{"compound": "monoclinic HfO2", "space_group": "P21/c", "system": "Ba on Hf's site next to interstitial Li, charge 0, spin 1/2, about C1 symmetry, nucleus: O with 1 Li at 1.96 Å, 2 Hf at 2.00 to 2.09 Å, 1 O at 2.06 Å and 1 Ba at 2.51 Å, 2.06 Å from the atom with the most spin", "method": "PBEsol on HSE06 geometries", "remark": "this charge is never the stable one", "¹⁷O A_iso [MHz]": -49.7, "¹⁷O dipolar hyperfine coupling T (A∥ = a_iso + 2T) [MHz]": -57.4, "¹⁷O quadrupole coupling constant [MHz]": -4.54, "net spin within the atom's Voronoi cell [electrons]": 0.353}